crystal  system  method  remark  result
amorphous multicomponent oxide with In, Ga and Zn cations in a mole ratio of 2:3:1  In atom (neighbours O at 2.12, 2.14, 2.15, 2.19, 2.29 and 2.45 Å; nearest metal Ga at 3.16 Å; 2.88 Å from the defect) at interstitial H (charge +1; as a hydroxyl; nearest metals Ga at 2.5 Å, Zn at 2.6 Å, Zn at 2.8 Å, In at 2.9 Å and In at 2.9 Å)  r²SCAN  not checked against measurements; a learned potential made the glass; without the cell's charged background, about 0.2 eV higher per unit of positive charge; with the core hole its sign may differ  initial-state In 1s binding-energy shift (relative to its element's mean in the defect-free film) 0.24 eV; initial-state In 1s binding-energy shift (relative to the same atom without the defect) 0.31 eV
amorphous indium zinc oxide with an atomic In:Zn ratio of 2:1  In atom (with a share of the trapped electrons; neighbours O at 2.07, 2.16, 2.23 and 2.24 Å; nearest metal In at 2.91 Å; 1.88 Å from the defect) at an O vacancy with one H 2.5 Å away (charge -1; as H on metal; the missing O was bonded to 4 In; the metals nearest to the vacant site are In at 1.6 Å, In at 1.9 Å, In at 2.4 Å, In at 2.6 Å and Zn at 3.6 Å)  r²SCAN  not checked against measurements; a learned potential made the glass; it may ionize in a larger cell; metals trap two of the electrons, and in HSE06 such forms are almost never as stable as charge +1; without the cell's charged background, about 0.2 eV higher per unit of positive charge; with the core hole its sign may differ  initial-state In 1s binding-energy shift (relative to its element's mean in the defect-free film) 0.23 eV; initial-state In 1s binding-energy shift (relative to the same atom without the defect) 0.26 eV
amorphous multicomponent oxide with In, Ga and Zn cations in a mole ratio of 4:1:1  In atom (neighbours O at 2.07, 2.11, 2.22, 2.22, 2.26 and 2.30 Å; nearest metal Ga at 3.06 Å; 2.69 Å from the defect) at interstitial H (charge +1; as a hydroxyl; nearest metals In at 2.4 Å, In at 2.6 Å, In at 2.7 Å, Ga at 2.8 Å and Ga at 2.8 Å)  r²SCAN  not checked against measurements; a learned potential made the glass; includes a lasting rearrangement of the glass; without the cell's charged background, about 0.2 eV higher per unit of positive charge; with the core hole its sign may differ  initial-state In 1s binding-energy shift (relative to its element's mean in the defect-free film) 0.19 eV; initial-state In 1s binding-energy shift (relative to the same atom without the defect) 0.51 eV
amorphous multicomponent oxide with In, Ga and Zn cations in a mole ratio of 3:2:1  In atom (bonded to 6 O; 2.64 Å from the defect) at interstitial H (charge +1; as a hydroxyl; nearest metals Ga at 2.5 Å, In at 2.6 Å, In at 2.8 Å, In at 3.1 Å and In at 3.3 Å)  r²SCAN  not checked against measurements; a learned potential made the glass; without the cell's charged background, about 0.2 eV higher per unit of positive charge; with the core hole its sign may differ  initial-state In 1s binding-energy shift (relative to its element's mean in the defect-free film) 0.04 eV; initial-state In 1s binding-energy shift (relative to the same atom without the defect) 0.34 eV
amorphous indium zinc oxide with an atomic In:Zn ratio of 1:2  In atom (with a share of the trapped electrons; neighbours O at 2.18, 2.19, 2.20 and 2.46 Å; nearest metal Zn at 2.54 Å; 3.93 Å from the defect) at interstitial H (charge -1; as a hydroxyl; nearest metals Zn at 2.3 Å, Zn at 2.5 Å, In at 2.6 Å, In at 2.6 Å and In at 2.8 Å)  r²SCAN  not checked against measurements; a learned potential made the glass; it may ionize in a larger cell; metals trap two of the electrons, and in HSE06 such forms are almost never as stable as charge +1; includes a lasting rearrangement of the glass; without the cell's charged background, about 0.2 eV higher per unit of positive charge; with the core hole its sign may differ  initial-state In 1s binding-energy shift (relative to its element's mean in the defect-free film) 0.03 eV; initial-state In 1s binding-energy shift (relative to the same atom without the defect) -0.48 eV
amorphous indium zinc oxide with an atomic In:Zn ratio of 5:1  In atom (bonded to 5 O; 3.82 Å from the defect) at interstitial H (charge +1; as a hydroxyl; nearest metals Zn at 2.5 Å, In at 2.6 Å, In at 2.7 Å, In at 2.9 Å and In at 3.1 Å)  r²SCAN  not checked against measurements; a learned potential made the glass; without the cell's charged background, about 0.2 eV higher per unit of positive charge; with the core hole its sign may differ  initial-state In 1s binding-energy shift (relative to its element's mean in the defect-free film) 0.01 eV; initial-state In 1s binding-energy shift (relative to the same atom without the defect) 0.06 eV
amorphous multicomponent oxide with In, Ga and Zn cations in a mole ratio of 3:1:1  In atom (bonded to 5 O; 3.43 Å from the defect) at interstitial H (charge -1; as H on metal; nearest metals Zn at 1.6 Å, In at 1.9 Å, In at 3.0 Å, In at 3.4 Å and In at 3.5 Å)  r²SCAN  not checked against measurements; a learned potential made the glass; usually not the lowest form at this charge; without the cell's charged background, about 0.2 eV higher per unit of positive charge; with the core hole its sign may differ  initial-state In 1s binding-energy shift (relative to its element's mean in the defect-free film) 0.15 eV; initial-state In 1s binding-energy shift (relative to the same atom without the defect) 0.04 eV
amorphous indium gallium oxide with an atomic In:Ga ratio of 3:1  In atom (neighbours O at 2.09, 2.09, 2.15, 2.17 and 2.19 Å; H at 1.92 Å; nearest metal In at 3.02 Å; 1.92 Å from the defect) at interstitial H (charge -1; as H on metal; nearest metals In at 1.9 Å, In at 1.9 Å, In at 2.4 Å, In at 3.1 Å and In at 3.2 Å)  r²SCAN  not checked against measurements; a learned potential made the glass; usually not the lowest form at this charge; without the cell's charged background, about 0.2 eV higher per unit of positive charge; with the core hole its sign may differ  initial-state In 1s binding-energy shift (relative to its element's mean in the defect-free film) -0.56 eV; initial-state In 1s binding-energy shift (relative to the same atom without the defect) -0.10 eV
amorphous multicomponent oxide with In, Ga and Zn cations in a mole ratio of 2:1:3  In atom (bonded to 4 O; to 5 O without the defect; 2.16 Å from the defect) at an O vacancy (charge 0; the missing O was bonded to 2 In and 1 Zn; nearest metals In at 1.7 Å, In at 2.2 Å, Zn at 2.4 Å, In at 3.0 Å and In at 3.1 Å)  r²SCAN  not checked against measurements; a learned potential made the glass; with the core hole its sign may differ  initial-state In 1s binding-energy shift (relative to its element's mean in the defect-free film) 0.34 eV; initial-state In 1s binding-energy shift (relative to the same atom without the defect) 0.47 eV
amorphous indium gallium oxide with an atomic In:Ga ratio of 1:1  In atom (bonded to 6 O; 3.97 Å from the defect) at an O vacancy with one H 3.7 Å away (charge -1; as H on metal; the missing O was bonded to 1 In and 2 Ga; the metals nearest to the vacant site are In at 1.5 Å, In at 2.0 Å, In at 2.4 Å, In at 3.3 Å and Ga at 3.3 Å)  r²SCAN  not checked against measurements; a learned potential made the glass; it may ionize in a larger cell; metals trap two of the electrons, and in HSE06 such forms are almost never as stable as charge +1; without the cell's charged background, about 0.2 eV higher per unit of positive charge; with the core hole its sign may differ  initial-state In 1s binding-energy shift (relative to its element's mean in the defect-free film) -0.01 eV; initial-state In 1s binding-energy shift (relative to the same atom without the defect) -0.03 eV
amorphous In2O3  In atom (bonded to 6 O; 2.89 Å from the defect) at interstitial H (charge -1; as a hydroxyl; nearest metals In at 2.5 Å, In at 2.6 Å, In at 2.8 Å, In at 2.9 Å and In at 3.0 Å)  r²SCAN  not checked against measurements; a learned potential made the glass; it may ionize in a larger cell; metals trap two of the electrons, and in HSE06 such forms are almost never as stable as charge +1; includes a lasting rearrangement of the glass; without the cell's charged background, about 0.2 eV higher per unit of positive charge; with the core hole its sign may differ  initial-state In 1s binding-energy shift (relative to its element's mean in the defect-free film) -0.21 eV; initial-state In 1s binding-energy shift (relative to the same atom without the defect) 0.10 eV
amorphous In-Ga-Zn oxide (In:Ga:Zn = 1:1:2)  In atom (bonded to 6 O; 2.76 Å from the defect) at an O vacancy holding two H (charge +2; as one H on metal and a hydroxyl; the missing O was bonded to 1 Ga and 2 Zn; nearest metals Ga at 1.9 Å, Zn at 2.0 Å, Zn at 2.5 Å, Ga at 3.3 Å and Zn at 3.4 Å)  r²SCAN  not checked against measurements; a learned potential made the glass; without the cell's charged background, about 0.2 eV higher per unit of positive charge; with the core hole its sign may differ  initial-state In 1s binding-energy shift (relative to its element's mean in the defect-free film) -0.22 eV; initial-state In 1s binding-energy shift (relative to the same atom without the defect) -0.02 eV
amorphous indium gallium oxide with an atomic In:Ga ratio of 2:1  In atom (bonded to 5 O; 3.65 Å from the defect) at an O vacancy (charge 0; the missing O was bonded to 2 In and 1 Ga; nearest metals In at 1.7 Å, Ga at 1.9 Å, In at 2.4 Å, In at 3.4 Å and In at 3.4 Å)  r²SCAN  not checked against measurements; a learned potential made the glass; it may ionize in a larger cell; with the core hole its sign may differ  initial-state In 1s binding-energy shift (relative to its element's mean in the defect-free film) -0.02 eV; initial-state In 1s binding-energy shift (relative to the same atom without the defect) -0.03 eV
amorphous multicomponent oxide with In, Ga and Zn cations in a mole ratio of 4:2:3  In atom (bonded to 5 O; 3.99 Å from the defect) (the lower in shift of 2 such) at an O vacancy with one H 2.2 Å away (charge -1; as H on metal; the missing O was bonded to 1 In, 1 Ga and 2 Zn; the metals nearest to the vacant site are Zn at 1.4 Å, Ga at 1.5 Å, Zn at 2.0 Å, In at 2.4 Å and Zn at 3.4 Å)  r²SCAN  not checked against measurements; a learned potential made the glass; it may ionize in a larger cell; metals trap two of the electrons, and in HSE06 such forms are almost never as stable as charge +1; without the cell's charged background, about 0.2 eV higher per unit of positive charge; with the core hole its sign may differ  initial-state In 1s binding-energy shift (relative to its element's mean in the defect-free film) -0.32 eV; initial-state In 1s binding-energy shift (relative to the same atom without the defect) -0.20 eV
amorphous In-Ga-Zn oxide (In:Ga:Zn = 10:1:1)  In atom (with a share of the trapped electrons; neighbours O at 2.08, 2.17 and 2.19 Å; nearest metal In at 2.93 Å; 2.66 Å from the defect) at interstitial H (charge -1; as a hydroxyl; nearest metals In at 2.6 Å, In at 2.6 Å, In at 2.7 Å, In at 2.8 Å and In at 3.1 Å)  r²SCAN  not checked against measurements; a learned potential made the glass; it may ionize in a larger cell; metals trap two of the electrons, and in HSE06 such forms are almost never as stable as charge +1; without the cell's charged background, about 0.2 eV higher per unit of positive charge; with the core hole its sign may differ  initial-state In 1s binding-energy shift (relative to its element's mean in the defect-free film) 0.58 eV; initial-state In 1s binding-energy shift (relative to the same atom without the defect) 0.40 eV
amorphous In-Ga oxide (In:Ga = 1:2)  In atom (neighbours O at 2.10, 2.19, 2.20, 2.26 and 2.30 Å; H at 1.80 Å; nearest metal Ga at 3.03 Å; 1.8 Å from the defect) at an O vacancy with one H 2.3 Å away (charge -1; as H on metal; the missing O was bonded to 1 In and 3 Ga; the metals nearest to the vacant site are Ga at 1.6 Å, Ga at 1.7 Å, Ga at 2.3 Å, In at 2.7 Å and Ga at 3.3 Å)  r²SCAN  not checked against measurements; a learned potential made the glass; metals trap two of the electrons, and in HSE06 such forms are almost never as stable as charge +1; without the cell's charged background, about 0.2 eV higher per unit of positive charge; with the core hole its sign may differ  initial-state In 1s binding-energy shift (relative to its element's mean in the defect-free film) -0.25 eV; initial-state In 1s binding-energy shift (relative to the same atom without the defect) -0.33 eV
amorphous indium zinc oxide with an atomic In:Zn ratio of 1:5  In atom (bonded to 6 O; 3.59 Å from the defect) at an O vacancy (charge 0; the missing O was bonded to 4 Zn; nearest metals Zn at 1.6 Å, Zn at 1.7 Å, Zn at 1.8 Å, Zn at 2.5 Å and In at 3.0 Å)  r²SCAN  not checked against measurements; a learned potential made the glass; it may ionize in a larger cell; with the core hole its sign may differ  initial-state In 1s binding-energy shift (relative to its element's mean in the defect-free film) -0.25 eV; initial-state In 1s binding-energy shift (relative to the same atom without the defect) 0.03 eV
amorphous In-Ga-Zn oxide (In:Ga:Zn = 1:2:1)  In atom (neighbours O at 2.16, 2.16, 2.19, 2.24, 2.32 and 2.50 Å; nearest metal Zn at 2.99 Å), defect-free, quenched sample 7  r²SCAN  not checked against measurements; a learned potential made the glass  initial-state In 1s binding-energy shift (relative to its element's mean in the defect-free film) 0.69 eV
amorphous In-Zn oxide (In:Zn = 1:3)  In atom (bonded to 6 O; 3.78 Å from the defect) at an O vacancy (charge +2; the missing O was bonded to 1 In and 3 Zn; nearest metals Zn at 2.2 Å, Zn at 2.4 Å, Zn at 2.4 Å, In at 2.6 Å and Zn at 3.1 Å)  r²SCAN  not checked against measurements; a learned potential made the glass; without the cell's charged background, about 0.2 eV higher per unit of positive charge; with the core hole its sign may differ  initial-state In 1s binding-energy shift (relative to its element's mean in the defect-free film) -0.20 eV; initial-state In 1s binding-energy shift (relative to the same atom without the defect) -0.21 eV
amorphous multicomponent oxide with In, Ga and Zn cations in a mole ratio of 5:1:6  In atom (with a share of the trapped electrons; neighbours O at 2.10, 2.15, 2.18 and 2.58 Å; nearest metal Zn at 2.65 Å; 4.13 Å from the defect) at interstitial H (charge -1; as a hydroxyl; nearest metals Zn at 2.5 Å, Zn at 2.6 Å, Ga at 2.6 Å, Zn at 2.7 Å and Zn at 3.0 Å)  r²SCAN  not checked against measurements; a learned potential made the glass; it may ionize in a larger cell; metals trap two of the electrons, and in HSE06 such forms are almost never as stable as charge +1; includes a lasting rearrangement of the glass; without the cell's charged background, about 0.2 eV higher per unit of positive charge; with the core hole its sign may differ  initial-state In 1s binding-energy shift (relative to its element's mean in the defect-free film) 0.38 eV; initial-state In 1s binding-energy shift (relative to the same atom without the defect) 0.06 eV
amorphous multicomponent oxide with In, Ga and Zn cations in a mole ratio of 2:1:1  In atom (neighbours O at 2.06, 2.11, 2.14 and 2.24 Å; H at 1.81 Å; nearest metal Ga at 3.05 Å; 1.81 Å from the defect) at an O vacancy holding one H (charge +1; as H on metal; the missing O was bonded to 3 In; nearest metals In at 1.9 Å, In at 2.1 Å, In at 2.3 Å, In at 3.1 Å and Ga at 3.3 Å)  r²SCAN  not checked against measurements; a learned potential made the glass; without the cell's charged background, about 0.2 eV higher per unit of positive charge; with the core hole its sign may differ  initial-state In 1s binding-energy shift (relative to its element's mean in the defect-free film) 0.52 eV; initial-state In 1s binding-energy shift (relative to the same atom without the defect) 0.48 eV